Compound & Case & Theory & Remark & ¹⁷O C_Q [MHz] \\
\hline
a-InGaZnO4 (cooling rate 3 K/ps) & O atom (bonded to 1 Ga and 3 Zn; 2.92 Å from the defect) at interstitial H (charge +1; as a hydroxyl; nearest metals Ga at 2.5 Å, Zn at 2.7 Å, Zn at 2.7 Å, In at 2.8 Å and Zn at 2.8 Å) & HSE06 on r2SCAN geometries & such values missed their lab check; a learned potential made the glass & 2.81 \\